Computed values

Q: What does r²SCAN give for Sr6PdPt (space group R-3)?
A: The shortest Sr–Pt bond length is 3.01 Å and the shortest Sr–Pd bond length is 3.05 Å.